{"compound": "Ca3Au2Ga", "space_group": "P4/mmm", "method": "r²SCAN", "ρλ figure of merit along the worst transport axis [×10⁻¹⁶ Ω m²]": 16.9}
{"compound": "Mg8Pd2Bi", "space_group": "C2/m", "method": "r²SCAN", "ρλ figure of merit along the worst transport axis [×10⁻¹⁶ Ω m²]": 18.8}